Computed values

Formula & Case & Method & Ground-state Bader charge of Si [e] & Q_Bader of Si (final state, incl. core-hole charge) [e] \\
\hline
clean Si(100)-p(2×2) with buckled dimers & surface Si atom (bonded to 3 Si, and to O of the adsorbate; 0.4 Å below the adsorbate-free surface's top heavy atom) beside intact adsorbed EtCOOH, 0.85 nm⁻² coverage & r²SCAN on r²SCAN+rVV10 geometries & 0.81 & -0.32 \\